DFT results

crystal & symmetry & system & functional & remark & result \\
\hline
hydroxylated monoclinic HfO$_2$($\bar{1}$11) with terminal and bridging OH densities of 2.3 and 2.3 nm⁻² respectively & - & band of the skeletal bend at C bonded to two C and N (mixed with the skeletal bend at CH bonded to two C; skeletal bend at Hf bonded to N and six O; the 3rd highest in wavenumber of 3 such; one mode per cell) at the reacting site after the step OH* + aniline → NHPh* + H2O, simulation cell of 1.3 nm² & r²SCAN+rVV10 & the product may have lower forms & weight of the assigned motion in the band 40 % \\
a Si dangling bond (backed by one Ge, one O and one Si) near the interface of SiO2 on Si0.5Ge0.5(001) strained to Si & - & 0.7 Å into the Si0.5Ge0.5 from interface 2, total charge -1, reaction: Si-H + H in a bond of the channel → bare Si + H2 & r²SCAN & one path at one site in one model; the bonds that change differ from those named; the same calculation in HSE06 missed its lab check & energy of the initial state relative to the neutral dangling bond alone, H2 in the gas and an electron at the conduction edge of Si0.5Ge0.5 -0.30 eV; energy of the transition state relative to the neutral dangling bond alone, H2 in the gas and an electron at the conduction edge of Si0.5Ge0.5 0.83 eV \\
alpha-quartz GeO2 & P3121 & F on O's site next to Y on Ge's site, charge +1, spin 1/2, about C1 symmetry, nucleus: Ge with 4 O at 1.73 to 1.74 Å, 3.6 Å from the atom with the most spin & r²SCAN on HSE06 geometries & - & C$_Q$(⁷³Ge) -10.2 MHz; Voronoi spin population of the atom -0.001 electrons \\
interstitial H atom near the interface of a GeO$_2$ layer on Ge(110) & - & on the a-GeO$_2$ side, 1.3 Å from interface 2, bonds to O: 1 at charge +1, 1 at charge -1 & TASK & one site in one model; the H stays a proton, with its electrons on the stack's own atoms; its depth differs with its charge; the same calculation in HSE06 missed its lab check & thermodynamic transition level ε(+1/-1) relative to the Ge valence band maximum 0.58 eV \\
clean InP(001)-2×4 reconstruction with mixed dimers & - & reaction Bi(CH3)3(g) → Bi(CH3)2* + CH3* (dissociative adsorption; Bi(CH3)2 goes to the In atom and CH3 to the P atom) at the two atoms of one dimer (bare In and bare P), simulation cell of area 2.77 nm² & HSE06-D3(BJ)//r²SCAN+rVV10 & not checked against measurements & energy change on reactant adsorption (adsorbed minus separated) -0.78 eV; energy of reaction from isolated reactants to product -1.56 eV \\
the intermediate in the aqueous cleavage of the Cd-Te bond of Cd(OH)(H2O)2-TeH (a cluster model of CdTe) by HCl & - & 3 further explicit waters, etchant at 1 mol/L, its parts already together, a path on which the metal first binds the new group; at this point: with the bond whole and a new group other than water on the metal & ωB97M-V/SMD//B3LYP-D4 & - & Wiberg bond order between the central Cd and the leaving Te 0.47; IAO charge on the central Cd atom 1.37 e; net atomic charge of the leaving Te from IAO population analysis -0.59 e; Wiberg bond index of the newly formed Cd–Cl bond 0.22 \\
reaction Rh(C2H4)2(acac)* → Rh(CH3C(O)CHC(CH2)O)(C2H4)2* + H* on Rh(100) & - & acac: acetylacetonate & optB88-vdW//rev-vdW-DF2 & the same calculation in rev-vdW-DF2 missed its lab check & activation energy (E$_a$) relative to the adsorbed reactant state 0.63 eV; E$_{TS}$ − E(gas-phase reactant) -2.34 eV \\
an antiparallel bilayer of GaSe-type AlSe on HfSe2 sliding from AbC AccA to AbC BaaB stacking & - & sites lettered from the bottom, anions in capitals, strained to a common lattice & LDA & not checked against measurements & lattice constant a 3.685 angstrom; change in the electrostatic potential step (top vacuum minus bottom vacuum) -114.7 mV; switchable 2D polarisation (half the magnitude of the change in vertical dipole per unit area) 0.508 pC/m; sliding barrier per unit cell out of AbC AccA stacking 25.19 meV per unit cell; area-normalised sliding barrier out of AbC AccA stacking 2.142 meV Å⁻²; sliding energy barrier per cell from AbC BaaB stacking 4.50 meV per unit cell \\
3C-silicon carbide & F$\bar{4}$3m, no. 216 & Si-site P paired with a Si monovacancy, 3C polytype, charge 0, spin 3/2, about Cs symmetry, nucleus: P with 4 C at 1.75 to 1.84 Å, part of the defect, 4.91 Å from the atom with the most spin & HSE06 & the isotropic part lacks core polarization & ³¹P A-tensor principal component of least magnitude -14.2 MHz; median-magnitude eigenvalue of A(³¹P) -14.7 MHz; largest-magnitude principal value of the ³¹P hyperfine tensor -15.8 MHz \\
amorphous In-Zn mixed oxide with a molar In-to-Zn ratio of 2:1 & - & O atom (neighbours In at 2.10 Å (which has 5 O), In at 2.11 Å (3 O), In at 2.29 Å (6 O); 2.41 Å from the defect) at an O vacancy (charge 0; the missing O was bonded to 4 In; nearest metals In at 1.7 Å, In at 2.4 Å, In at 2.5 Å, In at 2.8 Å and Zn at 3.7 Å) & r²SCAN with a full core hole & such values missed their lab check; a learned potential made the glass; includes a lasting rearrangement of the glass & change in oxygen K-edge X-ray absorption onset energy from that of the same atom without the defect -1.13 eV; centre-of-gravity shift of the O K-edge absorption spectrum with respect to the same atom in the defect-free cell -0.05 eV \\
fluorine in-diffusion at the Al-terminated (001) surface of θ-CuAl$_2$ & - & F areal density 1.4 nm⁻², from the energetically preferred site in the top 2.15 Å to that 2.15–5 Å below the surface & RPBE on rescaled rev-vdW-DF2 geometries & not checked against measurements & E$_a$ (overall, without ZPE) 0.46 eV \\
single adsorbed manganese atom on (0001)-oriented ruthenium strained 3% in biaxial tension & - & - & r²SCAN+rVV10 & this method missed its lab check on metal adatoms; the program warned about an electronic state & adsorption energy relative to the free atom (negative = bound) -3.772 eV \\
ordered Hf$_{0.5}$Zr$_{0.5}$O$_2$ & Pc, no. 7 & Hf-site Al paired with Hf-site Si, polar orthorhombic phase, Hf and Zr in alternate (001) planes, charge -1, C1 symmetry, atom: the defect's Si, with 4 O as neighbours & r²SCAN & - & largest principal self-force constant with all other atoms frozen 44.0 eV/Å²; on-site force constant along the intermediate principal axis (all other atoms fixed) 40.6 eV/Å²; on-site force constant along the softest direction (all other atoms fixed) 31.4 eV/Å² \\
BSG (Si$_{30}$B$_8$O$_{72}$, B:Si = 4:15) & - & one CO2 molecule, at one cell's bottleneck, in a ring of 9 Si, 1 B and 10 O atoms, centred 1.81 Å from the nearest atom of the undisturbed glass, closest contact C to O 2.49 Å & transition-state theory on r²SCAN+rVV10 & not checked against measurements; the glass is a bond-switching model; uncertain by an order of magnitude or more; a real film may be far more permeable & common logarithm of that cell's permeation coefficient in mol/(m s Pa) for a dilute gas at 200 °C -21.5; common logarithm of that cell's permeation coefficient in mol/(m s Pa) for a dilute gas at 400 °C -19.6; common logarithm of that cell's permeation coefficient in mol/(m s Pa) for a dilute gas at 900 °C -17.5 \\
wurtzite AlN & P63mc & Os on Al's site, charge -2, spin 3/2, about C3v symmetry, nucleus: Al with 4 N at 1.83 to 1.91 Å, 3.36 Å from the atom with the most spin, mean of 3 alike & HSE06 & - & ²⁷Al nuclear quadrupole coupling constant (NQCC) -4.82 MHz; η$_Q$ 0.01; Voronoi spin population of the atom 0.011 electrons; l = 0 projected spin population in the atom's PAW sphere 0.002 electrons; site-projected net spin of p character (PAW sphere) 0.003 electrons; integrated d spin density inside the atomic PAW sphere 0.003 electrons \\
amorphous GeS$_2$ network & - & reaction Ge-S + H2S → Ge-SH + H-S of one molecule with one Ge-S bond, attack at the Ge of one GeS4 unit, 2.22 Å bond taken as typical, leaving S shared by 2 Ge with a bridging angle of 106° & r²SCAN on r²SCAN+rVV10 geometries & barely checked against measurements; a learned potential made the glass; probably about 0.2 eV too low, to judge by coupled cluster on molecules & transition-state energy relative to the gas-phase molecule and pristine glass 1.32 eV; energy barrier relative to the most stable pre-reaction complex at the bond 1.43 eV \\